{"formula": "Ce₃PuO₈", "sg": "Cmmm", "xc": "r²SCAN", "average electron effective mass [m₀]": 7.20}
{"formula": "K₂PbRh₂O₆", "sg": "C2/m", "xc": "r2SCAN shifted to the HSE06 gap", "long-wavelength index of refraction": 2.38, "electronic dielectric constant": 5.68, "refractive index at a wavelength of 589 nm": 2.66, "optical birefringence (λ → ∞)": 0.597, "Δn(589 nm)": 0.899, "energy at which direct absorption first reaches 1 per micrometre [eV]": 2.75}
{"formula": "BaSrZn5", "sg": "Pnma", "xc": "r²SCAN", "formation energy [eV atom⁻¹]": -0.23}
{"formula": "CoPt₂Se₆", "sg": "C2/m", "xc": "r2SCAN+rVV10", "reflectance trough wavelength [nm]": 670, "reflectance R(λ_dip) [%]": 41}
{"formula": "Bi3SbTe2", "sg": "C2/c", "xc": "r2SCAN+rVV10", "number of 6s electrons per bismuth atom in filled states": 1.9, "occupied Bi 6s band center relative to the Fermi level [eV]": -11.20, "number of 6p electrons per bismuth atom in filled states": 2.9, "occupied Bi 6p band center relative to the Fermi level [eV]": -3.28, "number of 5s electrons per antimony atom in filled states": 1.7, "occupied Sb 5s band center relative to the Fermi level [eV]": -9.35}
{"formula": "NaMoSi2O6", "sg": "C2/c", "xc": "r2SCAN+U", "formation energy [eV atom⁻¹]": -2.62}
{"formula": "Sr₈PtN₄", "sg": "R3̄m", "xc": "r2SCAN+rVV10", "ratio of absorption cross-section to particle volume for a small sphere suspended in water at wavelengths of 400 to 700 nm [μm²/μm³]": 14, "ratio of absorption cross-section to particle volume for a small sphere suspended in water at wavelengths of 700 to 1350 nm [μm²/μm³]": 7.2}
{"formula": "Fe4GeO8", "sg": "C2/m", "xc": "r2SCAN+U", "stiffness coefficient c11 [GPa]": 205, "stiffness coefficient c12 [GPa]": 121, "stiffness coefficient c13 [GPa]": 119, "stiffness coefficient c22 [GPa]": 317, "stiffness coefficient c23 [GPa]": 128, "stiffness coefficient c33 [GPa]": 277}